## VCo2Pt6 (space group C2/m)
r²SCAN results
total DOS at the Fermi energy calculated with SOC: 0.75 per eV per atom
binding energy per atom relative to free atoms (SOC included): 5.24 eV/atom

## Pt6VHf (space group P4/mmm)
r²SCAN results
logarithmic volume derivative of the magnetic moment: 1.06
bulk modulus: 248 GPa

## Pt3Ir (space group R-3m)
r²SCAN results
spectral reflectance R(λ) at 450 nm: 74 %
spectral reflectance R(λ) at 550 nm: 77 %
spectral reflectance R(λ) at 633 nm: 78 %
spectral reflectance R(λ) at 650 nm: 78 %

## Yb4OCl6 (space group P63mc)
r²SCAN results
bandgap pressure coefficient αP: 91.3 meV/GPa
calculated hydrostatic deformation potential of the gap (dE_g/dlnV): -4.27 eV
calculated rate of change of the minimum vertical gap with the natural logarithm of volume: -4.34 eV
bulk modulus: 46.8 GPa